Calculated properties

PBEsol gives Sn replacing W (Sn_W) in WGe2 (tungsten digermanide) (#139) (1 in 9) a density of states within about 0.4 eV of the Fermi level of 0.316 states/eV per atom. r2SCAN gives NiPd2Tl (P4/mmm) a density of states within about 0.4 eV of the Fermi level of 0.785 states/eV per atom, a spin polarisation near the Fermi level of -59.53 % and a largest spin moment on one atom of 0.644 μB. PBEsol gives Ge replacing As (Ge_As) in As2BaRuTa (#119) (1 in 10) a density of states within about 0.4 eV of the Fermi level of 0.522 states/eV per atom. TM gives Fe2Hf3In3 (#157) a density of states within about 0.4 eV of the Fermi level of 0.763 states/eV per atom. HSEsol predicts that P replacing Se (P_Se) in Cu3MoSe4 (#215) (1 in 16) has a density of states within about 0.4 eV of the Fermi level of 0.485 states/eV per atom. PBEsol predicts that a neutral Hf-on-Ga antisite defect (Hf_Ga) in Ga2Hf6Zn (#189) (27-atom cell) has a density of states within about 0.4 eV of the Fermi level of 0.873 states/eV per atom. LDA predicts that As3SeTe4Y8 (#166) has a density of states within about 0.4 eV of the Fermi level of 0.398 states/eV per atom. HSE06 gives As replacing Sb (As_Sb) in Cu3S4Sb (#31) (1 in 4) a density of states within about 0.4 eV of the Fermi level of 0.018 states/eV per atom. r²SCAN+rVV10 predicts that a neutral O interstitial in Ba4Ni (Fdd2) (30-atom cell) has a density of states within about 0.4 eV of the Fermi level of 0.924 states/eV per atom. WC predicts that CNTiZr (#99) has a density of states within about 0.4 eV of the Fermi level of 0.264 states/eV per atom. HSE06 gives Pt replacing Ni (Pt_Ni) in Ge3NiY2 (#191) (1 in 4) a density of states within about 0.4 eV of the Fermi level of 0.290 states/eV per atom. r²SCAN+SOC gives N replacing P (N_P) (site 5 of 6) in AsNb3P3Ta (#8) (1 in 12) a density of states within about 0.4 eV of the Fermi level of 0.213 states/eV per atom. HSE06 gives Ge replacing Si (Ge_Si) (site 5 of 5) in Si10TaW4 (#139) (10% Ge) a density of states within about 0.4 eV of the Fermi level of 0.131 states/eV per atom. HSE06 gives a neutral Si-on-Ta antisite in HfTa2WSi2 (Fmm2) (36-atom cell) a density of states within about 0.4 eV of the Fermi level of 0.434 states/eV per atom. HSE06 gives La6CoTe2 (P31m) a density of states within about 0.4 eV of the Fermi level of 0.749 states/eV per atom. OFR2 predicts that Sn replacing Cr (Sn_Cr) (site 2 of 2) in Cr3RhS6 (#148) (1 in 9) has a density of states within about 0.4 eV of the Fermi level of 0.223 states/eV per atom, a spin polarisation near the Fermi level of -16.71 %, a net spin moment of the cell of 5.188 μB and a largest spin moment on one atom of 2.847 μB.